Simulation summary

| compound | symmetry | case | method | remark | direct non-radiative multiphonon capture cross-section for holes at 300 K, defect initially in charge state -4 [cm²] |
|---|---|---|---|---|---|
| tetragonal SrTiO$_3$ | I4/mcm | Ti-site vacancy, total magnetic moment 1 μB for q = -3 and 0 μB for q = -4 | r2SCAN + one-dimensional multiphonon theory with HSE06 coupling | one charge is never the lowest (negative U); one charge would lose its carrier to a band; depends on the cell's size; may include a distortion of the host itself; from an extrapolated curve; other routes probably dominate; such values missed their lab check badly, and real capture can be far faster | 1.2e-22 |